DFT results

Formula; Space group; Case; Functional; Heat of formation [eV atom⁻¹]; expt.
Ca2SnS4; Pbam, No. 55; -; r2SCAN+rVV10; -1.6; -
TbInSiO5; P212121, No. 19; -; DFT (r2SCAN); -2.9; -
CsSiNH4F14; P21, No. 4; -; DFT (r2SCAN); -1.9; -
ThMnAlGe; Cmcm, No. 63; -; DFT (r2SCAN); -0.5; -
cubic diamond (carbon); -; spin polarization neglected; DFT (r2SCAN); 0.1; C (diamond, Fd-3m): formation enthalpy 0.453 kcal/mol, or 0.0196 eV/atom (298 K)
Zn3In4Te9; C2, No. 5; -; r2SCAN+rVV10; -0.5; -
Y2MoO5; P-1, No. 2; -; DFT (r2SCAN); -3.3; -
YCu2; Imma; no spin; DFT (r2SCAN); -0.2; -
Nb2V4O9; P1; -; DFT (r2SCAN); -2.6; -
BaFeRuGe2; I-4m2, No. 119; -; DFT (r2SCAN); -0.4; -
Zn3Sb2As4; P21/c, No. 14; -; r2SCAN+rVV10; -0.2; -
ScMn3Si; Cmcm; -; DFT (r2SCAN); -0.2; -
Ni5O5·H2O; P-1, No. 2; -; r2SCAN+U+rVV10; -1.2; -
CaMg15Si8; F-43m, No. 216; -; DFT (r2SCAN); -0.2; -
ZnInGeN3; Pna21; -; DFT (r2SCAN); -0.2; -
Si2Se3; P-1, No. 2; -; r2SCAN+rVV10; -0.4; -